Simulation summary

Within r2SCAN+rVV10, orthorhombic ordered ZnSb0.5As0.5(0 0 1) (space group P212121) is found to have a surface energy σ of 0.57 J/m².
monoclinic LiCdTiNbO6(1 1 0) (space group Pc) was studied in DFT-r2SCAN, where its surface energy σ equals 0.99 J/m².
triclinic Cu4Si2SeS5 (space group P1) was studied in Meep, on r2SCAN with the gap of HSE06, where its 248 nm extinction ratio as a wire-grid polarizer equals 59.5 dB and its transmission of the wire grid at 248 nm equals 41 %.
Within Boltzmann equation in r2SCAN+U, monoclinic tribarium tungstate (space group C2/c) (temperature: 300) is found to have a directionally averaged κL at 300 K (BTE, r2SCAN+U) of 0.77 W/(m K), a lowest directional κL at 300 K (r2SCAN+U, phonon BTE) of 0.73 W/(m K), a r2SCAN+U Boltzmann-transport phonon thermal conductivity anisotropy factor (highest/lowest direction) at T = 300 K of 1.17, a mean fractional phonon linewidth ⟨Γ/ω⟩ at T = 300 K from r²SCAN+U of 6.4 % and a relative coherence contribution to the lattice thermal conductivity at 300 K (r2SCAN+U) of 59 %.